DFT results

When Bi_Pb (site 1 of 4) in Pb4S3Te (#6) (1 in every 16 substituted) is calculated with rVV10, the energy of substitution is 0.83 eV.